First-principles data

compound, case, functional, principal ¹⁴N hyperfine value (smallest in size) [MHz], principal ¹⁴N hyperfine value (middle in size) [MHz], principal ¹⁴N hyperfine value (largest in size) [MHz], core-polarization part of the isotropic ¹⁴N hyperfine coupling [MHz]
wurtzite aluminum nitride, "Li_Al–Mg_Al center, charge -1, spin 1, about Cs symmetry, nucleus: N with 2 Al at 1.85 Å, 1 Mg at 2.02 Å and 1 Li at 2.15 Å, with the most spin", HSE06, -7.25, -8.57, 44.1, -17.6